r2SCAN predicts that Y2Fe3Al14 (P63/mmc) has an Y 4d contribution to N(EF) in states per eV per Y atom of 0.47, a Fe 3d contribution to N(EF) in states per eV per Fe atom of 0.82 and an Al 3p contribution to N(EF) in states per eV per Al atom of 0.21.